Simulation summary

We ran r2SCAN+rVV10 on antipolar orthorhombic (Pbca) ZrO2 with K on 6.25% of the cation sites and compensating vacancies on 4.69% of the O sites (stress-free, one quasi-random Zr30K2O61 cell) and found that its effective coordination number of K is 6.2, its mean bond length of K is 2.597 Å, its effective coordination number of Zr is 6.5, its mean bond length of Zr is 2.137 Å, its effective coordination number of O is 3.3 and its mean bond length of O is 2.137 Å.